First-principles data

When Ti₂NS₂I (space group #11) is calculated with optB86b-vdW, the theoretical density is 4.03 g/cc and the density of states at the Fermi energy is 0.445 per eV per atom. When KCrHfS₄ (space group #10) is calculated with DFT-r2SCAN, the theoretical density is 3.87 g/cc and the cohesive energy is 4.77 eV atom⁻¹.